Crystal, Space group, System, Theory, Remark, Result
monoclinic Ga2O3, -, "Na incorporated on the Ga sublattice (Na(Ga)), charge -1, spin 1/2, on the Ga site with 6 O at a mean 2.00 Å, about C1 symmetry, nucleus: O with 2 Ga at 1.90 to 2.05 Å and 1 Na at 2.28 Å, with the most spin", hybrid DFT (HSE06), -, principal ¹⁷O hyperfine value (smallest in size) 75.6 MHz; principal ¹⁷O hyperfine value (middle in size) 78.5 MHz; principal ¹⁷O hyperfine value (largest in size) -314 MHz; core-polarization part of the isotropic ¹⁷O hyperfine coupling 111 MHz
"three-coordinated Si defect (2 × N, 1 × O neighbors) near the interface of Si(001) with Si4O5N2", -, "1.9 Å into the amorphous Si4O5N2 from interface 1, total charge 0, reaction: Si• + HCl → Si-Cl + H", r2SCAN+rVV10, one path at one site in one model; an end point may not be fully relaxed; not checked against measurements, forward barrier 0.85 eV; reverse barrier 0.52 eV; reaction energy (final less initial state) 0.33 eV
a-InGaZnO4 (cooling rate 270 K/ps), -, "O atom (bonded to 2 In, 1 Ga and 1 Zn at 1.82 to 2.25 Å), pristine, quenched model 8", LAK on r2SCAN geometries, such values missed their lab check; a learned potential made the glass, quadrupole coupling C_Q of ¹⁷O -3.42 MHz
HCOOH* + F* -> HCOO* + HF* on Ir (111), -, -, harmonic transition-state theory on RPBE//rev-vdW-DF2, -, "log10 of the backward rate constant in s⁻¹ (300 °C, per site at unit coverages) 6.6"
surface step CH3C(C)OH(ads) → CH3C(C)O(ads) + H(ads) on CsCl-structured RuSi(110) with mixed Ru/Si termination, -, -, r2SCAN+rVV10//rev-vdW-DF2, not checked against measurements, reaction energy (each species adsorbed separately) 0.05 eV
zinc-blende AlP, -, Mo incorporated on the Al sublattice (Mo(Al)), hybrid DFT (HSE06), -, "distance from the Mo atom to its nearest neighbour, P (charge +1) 2.37 Å; displacement of the Mo atom from the lattice site (charge +1) 0.07 Å; distance from the Mo atom to its nearest neighbour, P (charge 0) 2.41 Å; displacement of the Mo atom from the lattice site (charge 0) 0.06 Å; distance from the Mo atom to its nearest neighbour, P (charge -1) 2.42 Å; displacement of the Mo atom from the lattice site (charge -1) 0.01 Å"
amorphous In-Ga-Zn oxide (In:Ga:Zn = 2:1:1), -, "O atom (bonded to 3 In and 1 Zn; 2.87 Å from the defect) at an O vacancy holding one H (charge +1; as H on metal; the missing O was bonded to 1 In, 1 Ga and 2 Zn; nearest metals In at 1.9 Å, Zn at 2.0 Å, Zn at 2.1 Å, Ga at 2.2 Å and Ga at 3.6 Å)", DFT (r2SCAN), such values missed their lab check; a learned potential made the glass, quadrupole coupling C_Q of ¹⁷O -1.76 MHz; field-gradient asymmetry η 0.17
wurtzite GaN, -, "Fe-vacancy pair (Fe(Ga)–V(Ga)), charge -3, spin 5/2, about C1 symmetry, nucleus: Ga with 4 N at 1.86 to 1.98 Å, 3.13 Å from the atom with the most spin", hybrid DFT (HSE06), the isotropic part lacks core polarization, isotropic ⁶⁹Ga hyperfine coupling a 17.7 MHz; axial ⁶⁹Ga hyperfine coupling b (A∥ = a + 2b) 1.62 MHz
RhB, P63/mmc, r2SCAN structure, PBEsol + Boltzmann transport with a constant mean free path, not checked against measurements, "transverse orbital magnetoresistance Δρ/ρ (averaged over three axes, with field times mean free path at 100 T nm) 0.42 %; transverse orbital magnetoresistance Δρ/ρ (averaged over three axes, with field times mean free path at 1000 T nm) 27 %; longitudinal orbital magnetoresistance Δρ/ρ (averaged over three axes, with field times mean free path at 100 T nm) 0.18 %; longitudinal orbital magnetoresistance Δρ/ρ (averaged over three axes, with field times mean free path at 1000 T nm) 11 %"
the gas-phase dissociative ionization e⁻ + Ga(CH2tBu)Cl2 → Ga(CH2tBu)Cl + Cl⁺ + 2 e⁻, -, -, ωB97M-V//ωB97X-D3(BJ), not checked against measurements, thermochemical threshold energy at 0 K 17.36 eV
Co(CH2CHCH2) adsorbed on CoAl(110) exposing both Al and Co atoms, -, -, rev-vdW-DF2, the program warned about an electronic state, shortest bond from adsorbate Co to surface Co 2.22 Å; shortest bond from adsorbate Co to surface Al 2.59 Å; longest Co-C bond length within the adsorbate 2.05 Å; longest C-H bond length within the adsorbate 1.10 Å; C-C bond length within the adsorbate 1.41 Å
amorphous In-Ga-O with In:Ga = 1:1, -, "In atom (bonded to 6 O at 2.10 to 2.38 Å), pristine, quenched model 3", HSE06 on r2SCAN geometries, "such values missed their lab check, which had only other elements; a learned potential made the glass", quadrupole coupling C_Q of ¹¹⁵In -200 MHz
Al substituting for Co at the coincidence interface of Si-terminated CoSi2(111) with Ru(0001), -, "1 solute per 0.86 nm², 7:13 surface unit cell match, twist angle 5.2°, Ru strain 2% and 2%", RPBE, "not checked against measurements; an idealized interface, with no sites tried inside the Ru", segregation energy from a substitutional site in bulk CoSi2 (negative if bound) (most stable site) -1.81 eV
β-Si3N4(0001) termination carrying 6.0 NH2 + 6.0 NH per nm², -, "surface Si atom (bonded to 3 N, and to N of the adsorbate; 1.4 Å below the adsorbate-free surface's top heavy atom) beside reacted NH (turned into H3N2 (with NH2 from the slab, on Si)), 0.67 nm⁻² coverage", PBEsol ΔSCF on r2SCAN+rVV10 geometries, "its lab check passed, but had no case like this; other products may be lower", "core-level Si 2p3/2 binding energy (from the vacuum level of the adsorbate-free surface, calibrated to one measured line) 104.60 eV; core-level Si 2p3/2 binding-energy shift (relative to the substrate's own line) 0.05 eV"
amorphous HfO2 with 6.7×10¹⁴ F atoms/cm², -, "reaction Hf* + 4 F* + 2 HCOOH(g) → Hf vacancy + HfF2(HCOO)2(g) + 2 HF(g) at a top Hf atom (originally bonded to 5 F and 1 O), lateral cell area of 1.19 nm²", HSE06-D3(BJ)//r2SCAN+rVV10, "r2SCAN+rVV10 missed its lab check on which materials etch; one patch of a glass that a learned potential made; the surface is metastable, as it has a lower form", overall reaction energy per atom removed 4.32 eV
clean Ru(0001) surface, -, "reaction [C5H6O2]H* + Ti(NMe2)4 → [C5H6O2]Ti(NMe2)3* + HNMe2 (Ti(NMe2)4 = tetrakis(dimethylamido)titanium) at a full inhibitor layer of acetylacetone (enol) (bound by Hacac → C5H7O2* + ½ H2; 2.5 per nm²), less one molecule per cell,, lateral cell area: 1.57 nm²", optB88-vdW//r2SCAN+rVV10, not checked against measurements, transition-state energy (relative to the separated reactants) -1.15 eV; reaction energy (from the separated reactants to the adsorbed products) -1.53 eV; reaction energy (from the separated reactants to the separated products) -1.24 eV
C, P63/mmc, "graphitic structure, in tension along [10-10], other stresses relaxed", optB88-vdW, -, true tensile stress (at 15% tensile strain) 95.7 GPa; true tensile stress (at 17.5% tensile strain) 99.2 GPa; true tensile stress (at 18.5% tensile strain) 99.6 GPa; true tensile stress (at 20% tensile strain) 99.2 GPa; true tensile stress (at 22.5% tensile strain) 96.6 GPa
amorphous SiO2 with an amorphous ZrO2 overlayer, -, Zr atom (bonded to 7 O at 2.01 to 2.40 Å; 3.0 Å into the amorphous ZrO2 from the interface) in a stack, hybrid DFT (HSE06), one small model of the interface, intrinsic-atomic-orbital (IAO) charge of Zr (ground state) 1.54 e
otherwise H-covered Ge(001)-2×1, -, "reaction Cl* + H* → HCl(g) (recombinative desorption) at the two atoms of one dimer (Ge-Cl and Sn-H), 2.56 nm² cell", rev-vdW-DF2//r2SCAN+rVV10, not checked against measurements, "reaction energy (to the separated products) 1.34 eV; reaction energy (to the adsorbed products, before desorption) 1.10 eV; desorption energy of the gaseous product 0.24 eV"
cleavage of surface-bound SiH into hydrogen and silicon adatoms on the Si-terminated (111) face of TiSi2 in the C54 structure, -, -, r2SCAN+rVV10//rev-vdW-DF2, not checked against measurements; the surface itself rearranges, reaction energy (each species adsorbed separately) -0.13 eV
single In atom on unsupported 1H-phase WSe2 monolayer with one W atom removed, -, at the energy maximum along the penetration reaction coordinate, r2SCAN+rVV10, -, height above the sheet's mid-plane 2.51 Å; Bader charge of In 0.80 e; Hirshfeld moment of In 0.18 μB; net spin moment 1 μB; shortest In-Se distance 2.54 Å; deformation energy of the sheet 1.26 eV
cubic AlNi, "Pm-3m, #221", "sheared along [001] on the (110) plane with hydrostatic pressure held at 8 GPa, remaining stresses relaxed, stress and strain referenced to the hydrostatically compressed crystal", DFT (r2SCAN), past the first instability in r2SCAN, volume change (at 21% shear strain) 2.8 %; volume change (at 24.5% shear strain) 3.6 %; volume change (at 28% shear strain) 4.5 %; volume change (at 31.5% shear strain) 5.4 %
acetylacetone (enol) adsorbed on bare wurtzite ZnO(10-10), -, "undissociated, 0.75 molecules/nm²", r2SCAN+rVV10, "at best metastable, as a reacted form is lower in r2SCAN+rVV10", adsorption energy (negative if bound) -1.65 eV
the gas-phase dissociative electron attachment e⁻ + Si(OH)(OMe)3 → Si(OMe)3 + OH⁻, -, -, ωB97M-V//ωB97X-D3(BJ), not checked against measurements, thermochemical threshold energy at 0 K 4.24 eV
Al(N(CH3)2)Cl2* on Al-terminated Al3Ta(110), -, -, rev-vdW-DF2, this method missed its lab check, "adsorption energy (negative if bound) -2.74 eV; formation energy (against Al(s), CH4(g), NH3(g), HCl(g) and H2(g)) -3.28 eV"
post-abstraction complex for WF6 + CH3 → WF5 + CH3F (gas phase), -, spin doublet, PBE0-D3(BJ)//ωB97X-D3(BJ), not checked against measurements; strong spin-orbit coupling is left out, enthalpy at 298 K relative to the separated reactants -19.5 kJ/mol
Zr-substituted wurtzite Al0.75Sc0.25N (cation-site fraction 18.8%) with compensating cation vacancies (cation-site fraction 6.25%), -, "fully relaxed, single Al24Sc12Zr9N48 SQS", DFT (LDA), -, static permittivity perpendicular to c (at fixed strain) 11.56; static permittivity along c (at fixed strain) 31.69
"Si(100)(2×1)-H, one H atop each dimer atom", -, "etch step (*Si)2(*SiH)SiH + H(g) → (*Si)2SiH2 + *SiH• (H• breaking the Si-Si dimer bond), lateral cell area of 1.18 nm²", ωB97M-V//r2SCAN+rVV10 with a CCSD(T) cluster correction, not checked against measurements, reaction energy (from the separated reactants to the product) -1.24 eV
N(CH3)2 adlayer on the Mo(321) surface, -, simulation cell of 1.11 nm² in the surface plane, r2SCAN+rVV10//rev-vdW-DF2, -, "mean formation energy per adsorbate (0.9 per nm², against CH4(g), NH3(g) and H2(g)) 0.10 eV; mean formation energy per adsorbate (1.8 per nm², against CH4(g), NH3(g) and H2(g)) 0.08 eV; mean formation energy per adsorbate (2.7 per nm², against CH4(g), NH3(g) and H2(g)) 0.06 eV; mean formation energy per adsorbate (3.6 per nm², against CH4(g), NH3(g) and H2(g)) 0.17 eV; mean formation energy per adsorbate (4.5 per nm², against CH4(g), NH3(g) and H2(g)) 0.40 eV; mean formation energy per adsorbate (5.4 per nm², against CH4(g), NH3(g) and H2(g)) 0.73 eV"
conversion of In(OH)2(OInF2(H2O))(H2O) into InF2(OH)(H2O) and In(OH)3(H2O) by reaction with H2O in water, -, "solutes in molecular (undissociated) form, 1 M in pure water, implicit solvation only", ωB97M-V/SMD//B3LYP-D4, checked against only a few measurements, Gibbs energy of reaction at 25 °C 40.4 kJ/mol; electronic energy of reaction 69.8 kJ/mol
the gas-phase dissociative ionization e⁻ + InMe3(PMe3) → InMe3⁺ + PMe3 + 2 e⁻, -, -, PBE0-D3(BJ)//ωB97X-D3(BJ), not checked against measurements, thermochemical threshold energy at 0 K 8.68 eV
wurtzite AlN co-doped with B (4.17% of cation sites) and La (4.17% of cation sites), -, "0 GPa, Al44B2La2N48 quasirandom supercell, single configuration, one polar domain", hybrid DFT (HSE06), not checked against measurements, elastic constant C11 369 GPa; elastic constant C12 140 GPa; elastic constant C13 113 GPa; elastic constant C33 364 GPa; elastic constant C44 109 GPa